Computed values

| compound | symmetry | case | functional | theoretical smallest direct gap [eV] |
|---|---|---|---|---|
| ordered Sn$_{0.25}$Si$_{0.75}$ | P3m1 | -0.75% biaxial strain parallel to (0001) | HSE06 | 0.790 |